DFT results

r2SCAN+rVV10 predicts that melt-quenched amorphous Si₃N (ρ = 2.397 g/cm³) (remark: a learned potential made the glass) has a modulus of elasticity of 137.569 GPa, a mean coordination number of 3.693, an average bond length d_avg of 2.129 Å, an energy of formation of -0.228 eV atom⁻¹ and a p of -2.974 GPa.

r2SCAN+rVV10 predicts that melt-quenched amorphous SiCNH (atomic ratio Si:C:N:H = 16:58:14:12, ρ = 2.920 g/cm³) (remark: a learned potential made the glass) has a modulus of elasticity of 349.680 GPa, a mean coordination number of 3.516, an average bond length d_avg of 1.616 Å, an energy of formation of 0.131 eV atom⁻¹ and a p of 13.004 GPa.

r2SCAN+rVV10 predicts that melt-quenched amorphous SiH (atomic ratio Si:H = 54:46, ρ = 1.704 g/cm³) (remark: a learned potential made the glass) has a modulus of elasticity of 40.542 GPa, a mean coordination number of 3.983, an average bond length d_avg of 2.348 Å, an energy of formation of 0.155 eV atom⁻¹ and a p of 0.326 GPa.

r2SCAN+rVV10 gives melt-quenched amorphous Si–O (91 at.% Si and 9 at.% O, ρ = 2.335 g/cm³) (remark: a learned potential made the glass) a modulus of elasticity of 113.343 GPa, an average bond length d_avg of 2.289 Å, an energy of formation of -0.121 eV atom⁻¹ and a p of 0.537 GPa.

r2SCAN+rVV10 gives amorphous B55H29C8Si8 at 1.583 g/cm³ (remark: a learned potential made the glass) a modulus of elasticity of 84.628 GPa, a mean coordination number of 5.335, an average bond length d_avg of 1.813 Å, an energy of formation of 0.098 eV atom⁻¹ and a p of -1.517 GPa.

r2SCAN+rVV10 gives melt-quenched amorphous silicon-boron-nitrogen (33 at.% Si, 48 at.% B and 19 at.% N, ρ = 2.093 g/cm³) (remark: a learned potential made the glass) a modulus of elasticity of 139.203 GPa, a mean coordination number of 4.088, an average bond length d_avg of 1.892 Å, an energy of formation of -0.066 eV atom⁻¹ and a p of -4.197 GPa.

r2SCAN+rVV10 gives amorphous C54H25Si21 at 2.129 g/cm³ (remark: a learned potential made the glass) a modulus of elasticity of 149.285 GPa, an average bond length d_avg of 1.755 Å, an energy of formation of 0.280 eV atom⁻¹ and a p of 0.995 GPa.

r2SCAN+rVV10 predicts that melt-quenched amorphous silicon-boron (26 at.% Si and 74 at.% B, ρ = 2.229 g/cm³) (remark: a learned potential made the glass) has a modulus of elasticity of 193.471 GPa, a mean coordination number of 5.240, an average bond length d_avg of 1.918 Å, an energy of formation of 0.288 eV atom⁻¹ and a p of -5.732 GPa.

r2SCAN+rVV10 gives amorphous Si49H35C16 at 2.023 g/cm³ (remark: a learned potential made the glass) a modulus of elasticity of 73.706 GPa, a mean coordination number of 3.953, an average bond length d_avg of 2.212 Å, an energy of formation of 0.131 eV atom⁻¹ and a p of 2.337 GPa.

r2SCAN+rVV10 predicts that melt-quenched amorphous SiBCH (atomic ratio Si:B:C:H = 44:31:20:5, ρ = 1.994 g/cm³) (remark: a learned potential made the glass) has a modulus of elasticity of 112.793 GPa, an average bond length d_avg of 2.000 Å, an energy of formation of 0.392 eV atom⁻¹ and a p of -4.611 GPa.

r2SCAN+rVV10 predicts that melt-quenched amorphous SiNH (atomic ratio Si:N:H = 89:6:5, ρ = 2.215 g/cm³) (remark: a learned potential made the glass) has a modulus of elasticity of 107.107 GPa, an average bond length d_avg of 2.316 Å, an energy of formation of 0.173 eV atom⁻¹ and a p of -1.688 GPa.

r2SCAN+rVV10 predicts that amorphous B66Si28O6 at 2.515 g/cm³ (remark: a learned potential made the glass) has a modulus of elasticity of 214.421 GPa, a mean coordination number of 5.037, an average bond length d_avg of 1.894 Å, an energy of formation of 0.062 eV atom⁻¹ and a p of 0.581 GPa.

r2SCAN+rVV10 gives melt-quenched amorphous BCH (atomic ratio B:C:H = 61:33:6, ρ = 1.824 g/cm³) (remark: a learned potential made the glass) a modulus of elasticity of 191.145 GPa, a mean coordination number of 4.272, an average bond length d_avg of 1.677 Å, an energy of formation of 0.337 eV atom⁻¹ and a p of -4.153 GPa.

r2SCAN+rVV10 predicts that melt-quenched amorphous silicon-carbon (13 at.% Si and 87 at.% C, ρ = 2.478 g/cm³) (remark: a learned potential made the glass) has a modulus of elasticity of 269.111 GPa, a mean coordination number of 3.330, an average bond length d_avg of 1.594 Å, an energy of formation of 0.554 eV atom⁻¹ and a p of -1.013 GPa.

r2SCAN+rVV10 gives melt-quenched amorphous silicon-nitrogen (61 at.% Si and 39 at.% N, ρ = 2.618 g/cm³) (remark: a learned potential made the glass) a modulus of elasticity of 173.087 GPa, a mean coordination number of 3.593, an average bond length d_avg of 1.974 Å, an energy of formation of -0.576 eV atom⁻¹ and a p of -4.052 GPa.

r2SCAN+rVV10 gives melt-quenched amorphous SiCNH (atomic ratio Si:C:N:H = 49:14:20:17, ρ = 2.000 g/cm³) (remark: a learned potential made the glass) a modulus of elasticity of 95.519 GPa, an average bond length d_avg of 1.944 Å, an energy of formation of -0.204 eV atom⁻¹ and a p of -3.736 GPa.

r2SCAN+rVV10 predicts that melt-quenched amorphous SiCNH (atomic ratio Si:C:N:H = 35:20:30:15, ρ = 2.798 g/cm³) (remark: a learned potential made the glass) has a modulus of elasticity of 245.897 GPa, an average bond length d_avg of 1.782 Å, an energy of formation of -0.502 eV atom⁻¹ and a p of -0.265 GPa.

r2SCAN+rVV10 gives melt-quenched amorphous silicon-boron-carbon-nitrogen (27 at.% Si, 18 at.% B, 30 at.% C and 25 at.% N, ρ = 2.286 g/cm³) (remark: a learned potential made the glass) a modulus of elasticity of 185.495 GPa, an average bond length d_avg of 1.726 Å, an energy of formation of -0.193 eV atom⁻¹ and a p of -6.117 GPa.

r2SCAN+rVV10 predicts that amorphous C74H26 at 2.023 g/cm³ (remark: a learned potential made the glass) has a modulus of elasticity of 170.017 GPa, a mean coordination number of 3.191, an average bond length d_avg of 1.438 Å, an energy of formation of 0.300 eV atom⁻¹ and a p of 5.026 GPa.

r2SCAN+rVV10 gives melt-quenched amorphous BCNH (atomic ratio B:C:N:H = 19:61:8:12, ρ = 2.647 g/cm³) (remark: a learned potential made the glass) a modulus of elasticity of 382.924 GPa, a mean coordination number of 3.475, an average bond length d_avg of 1.510 Å, an energy of formation of 0.245 eV atom⁻¹ and a p of 13.346 GPa.

r2SCAN+rVV10 gives melt-quenched amorphous silicon-carbon-nitrogen (26 at.% Si, 52 at.% C and 22 at.% N, ρ = 2.565 g/cm³) (remark: a learned potential made the glass) a modulus of elasticity of 233.633 GPa, a mean coordination number of 3.330, an average bond length d_avg of 1.669 Å, an energy of formation of -0.023 eV atom⁻¹ and a p of -3.636 GPa.

r2SCAN+rVV10 predicts that amorphous C39Si33N28 at 3.075 g/cm³ (remark: a learned potential made the glass) has a modulus of elasticity of 300.458 GPa, a mean coordination number of 3.528, an average bond length d_avg of 1.715 Å, an energy of formation of -0.214 eV atom⁻¹ and a p of 5.896 GPa.

r2SCAN+rVV10 predicts that melt-quenched amorphous silicon-carbon (44 at.% Si and 56 at.% C, ρ = 2.352 g/cm³) (remark: a learned potential made the glass) has a modulus of elasticity of 205.998 GPa, an average bond length d_avg of 1.884 Å, an energy of formation of 0.385 eV atom⁻¹ and a p of -8.307 GPa.

r2SCAN+rVV10 predicts that melt-quenched amorphous BCNH (atomic ratio B:C:N:H = 43:11:22:24, ρ = 2.698 g/cm³) (remark: a learned potential made the glass) has a modulus of elasticity of 419.647 GPa, a mean coordination number of 4.146, an average bond length d_avg of 1.591 Å, an energy of formation of -0.232 eV atom⁻¹ and a p of 22.191 GPa.

r2SCAN+rVV10 gives melt-quenched amorphous Si–N–O–H (55 at.% Si, 8 at.% N, 6 at.% O and 31 at.% H, ρ = 1.809 g/cm³) (remark: a learned potential made the glass) a modulus of elasticity of 52.005 GPa, a mean coordination number of 3.725, an average bond length d_avg of 2.187 Å, an energy of formation of -0.236 eV atom⁻¹ and a p of -0.613 GPa.

r2SCAN+rVV10 gives melt-quenched amorphous silicon-carbon-nitrogen (16 at.% Si, 73 at.% C and 11 at.% N, ρ = 3.245 g/cm³) (remark: a learned potential made the glass) a modulus of elasticity of 498.348 GPa, a mean coordination number of 3.722, an average bond length d_avg of 1.629 Å, an energy of formation of 0.347 eV atom⁻¹ and a p of 14.645 GPa.

r2SCAN+rVV10 predicts that melt-quenched amorphous SiCNH (atomic ratio Si:C:N:H = 14:62:16:8, ρ = 2.370 g/cm³) (remark: a learned potential made the glass) has a modulus of elasticity of 201.918 GPa, a mean coordination number of 3.191, an average bond length d_avg of 1.570 Å, an energy of formation of 0.152 eV atom⁻¹ and a p of 0.307 GPa.

r2SCAN+rVV10 predicts that melt-quenched amorphous silicon-carbon-nitrogen (74 at.% Si, 13 at.% C and 13 at.% N, ρ = 2.398 g/cm³) (remark: a learned potential made the glass) has a modulus of elasticity of 140.366 GPa, an average bond length d_avg of 2.139 Å, an energy of formation of 0.025 eV atom⁻¹ and a p of -4.789 GPa.

r2SCAN+rVV10 predicts that melt-quenched amorphous SiNH (atomic ratio Si:N:H = 50:34:16, ρ = 2.310 g/cm³) (remark: a learned potential made the glass) has a modulus of elasticity of 124.244 GPa, a mean coordination number of 3.571, an average bond length d_avg of 1.941 Å, an energy of formation of -0.526 eV atom⁻¹ and a p of -1.812 GPa.

r2SCAN+rVV10 predicts that melt-quenched amorphous silicon-nitrogen (87 at.% Si and 13 at.% N, ρ = 2.433 g/cm³) (remark: a learned potential made the glass) has a modulus of elasticity of 131.106 GPa, an average bond length d_avg of 2.238 Å, an energy of formation of 0.012 eV atom⁻¹ and a p of -0.130 GPa.

r2SCAN+rVV10 predicts that Si0.261C0.739:H glass (31 at.% H, mass density 1.798 g cm⁻³) (remark: a learned potential made the glass) has a modulus of elasticity of 90.179 GPa, an average bond length d_avg of 1.742 Å, an energy of formation of 0.205 eV atom⁻¹ and a p of 0.127 GPa.

r2SCAN+rVV10 gives Si0.522C0.478:H glass (33 at.% H, mass density 1.834 g cm⁻³) (remark: a learned potential made the glass) a modulus of elasticity of 82.070 GPa, an average bond length d_avg of 1.895 Å, an energy of formation of 0.043 eV atom⁻¹ and a p of -1.782 GPa.